First-principles data

Compound  Space group  Case  Theory  Result  measured
BiSbRuFeO6  R3  -  SCAN  calculated electronic band gap 0.00 eV  -
monoclinic Hf2TiSnS8  P2/m  free-standing 2D crystal, 2-layer stack  PBE+D3(BJ)  ionisation energy 6.30 eV  -
Rb2CaH4  I4/mmm  (001) surface, 21.9 Å film  DFT (PBEsol)  γ_surf 0.14 J m⁻²  -
tetragonal AgCuAl2(110) slab  P4mm  8.0 Å slab  DFT (LDA)  average DOS within approximately ±0.2 eV of the Fermi level 0.372 states/eV per atom  -
monoclinic In4TeSeS2  Cm  -  r²SCAN+D3(BJ)  average layer-to-layer distance 8.569 angstrom  -
rhombohedral Sn4As3  R-3m  -  DFT (PBEsol)  ΔH_f -0.10 eV per atom  -
rhombohedral InGaS2  R3m  -  DFT (LDA)  hole effective mass (harmonic mean over directions) 0.255 m₀  -
monoclinic WMoO6  Pm  -  PBE0@PBE  calculated electronic band gap 3.64 eV  -
rhombohedral TaSiC2  R3m  -  rev-vdW-DF2  average DOS within approximately ±0.2 eV of the Fermi level 0.388 states/eV per atom; mean carrier speed at the Fermi energy 3.643 10⁵ m/s  -
ScInO3  C2/m  (100) surface, 17.3 Å film  CHGNet 0.3.0+D3(BJ) (machine-learned potential)  γ_surf 1.03 J m⁻²  -
rhombohedral Ga2TeS  R3m  free-standing 2D crystal, 2-layer stack  r²SCAN+D3(BJ)  hole effective mass (harmonic mean over directions) 0.192 m₀  -
triclinic SiGeS4O12  P-1  -  SevenNet-l3i5 (machine-learned potential)  mean atomic volume 13.6 Å³/atom  -
MnSb  P63/mmc  (11-20) surface, 8.0 Å film  DFT (PBEsol)  workfunction 4.35 eV  -
rutile-type silica(110) slab  -  11.9 Å slab  DFT (PBE)  conduction band minimum below the vacuum level 4.05 eV  SiO2 (phase not stated): electron affinity 0.9 eV
CrNb2CN2  Imm2  (010) surface, 8.6 Å film  DFT (r2SCAN)  magnetic moment 0.51 μB per atom  -
orthorhombic Si2CO6  C222  -  DFT (PBEsol)  electron effective mass 0.54 m₀  -
beta-Sn3N4  P63/m  neutral N interstitial, 28-atom cell  DFT (PBEsol)  maximum host-atom displacement Δr_max 2.665 angstrom  -
cubic Cd4SeS3  P-43m  -  DFT (PBEsol)  Debye temperature derived from elastic moduli 209.5 K  -
orthorhombic Ge2SeS  Pmc21  -  rev-vdW-DF2  mean separation ⟨d⟩ between sulfur and its 3 closest neighbors 2.473 angstrom  -
cubic Ge5C3  P-43m  -  DFT (r2SCAN)  Poisson's ratio from the Hill-averaged bulk and shear moduli 0.193; H_V (empirical estimate) 16.30 GPa; isotropic aggregate V_P 7.020 km s⁻¹; speed of sound (shear waves, polycrystal) 4.332 km s⁻¹; Debye temperature derived from elastic moduli 584.7 K  -
CuRh2S4  I41/amd  neutral S vacancy, 28-atom cell  DFT (PBEsol)  average outward breathing displacement of the defect's nearest neighbours 0.141 angstrom; maximum host-atom displacement Δr_max 0.463 angstrom  -
ZrTi3Si4  Pm  -  DFT (PBE)  unit cell dimension a 5.101 angstrom; b lattice parameter 3.685 angstrom; cell length c 6.676 angstrom  -
rhombohedral bismuth ferrite  R3c  P_O defect, on 1 of 18 sublattice sites  DFT (r2SCAN)  unit cell dimension a 5.612 angstrom; cell length c 14.33 angstrom; average distance from the impurity site to its closest neighbour 2.253 angstrom; change in average atomic volume 4.868 %  -
defect chalcopyrite CdIn2Se4  I-4  -  PET-OMAD-S (machine-learned potential)  mean atomic volume 28.2 Å³/atom  -
alpha-lead(II) oxide  P4/nmm  free-standing 2D crystal, 3-layer stack  DFT (LDA)  ionisation energy 4.49 eV  -
trigonal Pb3C2Ge  P3m1  B_C defect (site 2 of 2), x_B = 12.5%  DFT (r2SCAN)  unit cell dimension a 3.941 angstrom; cell length c 10.19 angstrom; average of the 4 shortest interatomic distances from the doping site 2.365 angstrom; change in average atomic volume -0.178 %  -
marcasite ruthenium diphosphide  -  -  HSEsol  calculated largest spacing between adjacent energy levels near the Fermi level 1.089 eV; calculated gap between the highest occupied and lowest unoccupied levels 1.089 eV  optical gap 0.8 eV (300 K, direct)
orthorhombic Al3PN2(110) slab  Cmc21  15.1 Å slab  PBE0@PBE  calculated minimum vertical band gap 4.302 eV  -
beta-Si3N4  P63/m  (0001) surface, 7.3 Å film  DFT (PBEsol)  average nearest-neighbor distance ⟨d_NN⟩ 1.680 angstrom; film thickness t from the outermost nuclear positions 6.391 angstrom; separation of the closest pair of atoms 1.607 angstrom  -
orthorhombic SnSiO4  Cmmm  V_O^0 defect (3-fold site), supercell size: 24 atoms, reference: pure elements  SevenNet-0 (machine-learned potential)  energy of formation 4.26 eV  -
In4Te5S  Cm  neutral H interstitial, 30-atom cell, from the pure elements  PET-OMat-S (machine-learned potential)  energy of formation -0.14 eV  -
monoclinic HfTiSi2(010) slab  P21/m  3.7 Å slab  DFT (PBEsol)  workfunction 4.23 eV  -